First-principles data

Calculations on TlCeI4 [C2/m] with r2SCAN+rVV10 yield an energy above hull of 69 meV/atom, a cohesive energy of 3.39 eV/atom and a density of 5.20 g/cm³.